Simulation summary

Sn3Pb3S3TeSe2 in Cm, monoclinic was studied in PBE+SOC (remark: doubtful: it includes the strain energy of another functional's geometry), where its formation energy referenced to the R3m phases of PbSnSSe and PbSnSTe equals 6.256 meV atom⁻¹.
Sn2Pb2S2TeSe in Pm, monoclinic was studied in PET-OMat-S (machine-learned potential), where its formation energy referenced to the R3m phases of PbSnSSe and PbSnSTe equals 6.139 meV atom⁻¹.